First-principles data

compound	space group	method	remark	mean distance from the Co site to its 4 nearest neighbours [Å]
MgCo₃O₄	Cm, #8	PBE	-	1.981
CoCdZn₂O₄	Pm, #6	PBE	-	1.974
MgCdCo2O4	Pm	PBE	not the ground state	1.989
HgCo₂O₃	Cm, #8	PBE	-	1.919